DFT results

Ag3PSe4 in Pmn21, electrons; r2SCAN + SOC (remark: The undoped crystal's own electrons and holes change the coefficient by 10 μV/K or more up to 10¹⁸ per cm³ at 900 K, and the second set's often at heavier doping and lower temperature too. Those values hang on the gap, and on giving electrons and holes the same relaxation time. r2SCAN usually makes a gap too narrow. HSE06 gives these bands a gap of 1.40 eV); highest power factor over relaxation time (300 K) 3.8 ×10¹⁰ W/(m K² s); highest power factor over relaxation time (600 K) 12 ×10¹⁰ W/(m K² s); highest power factor over relaxation time (900 K) 19 ×10¹⁰ W/(m K² s)
LaAgOS in P4/nmm, holes; r2SCAN + SOC; highest power factor over relaxation time (300 K) 9.5 ×10¹⁰ W/(m K² s); highest power factor over relaxation time (600 K) 22 ×10¹⁰ W/(m K² s); highest power factor over relaxation time (900 K) 33 ×10¹⁰ W/(m K² s)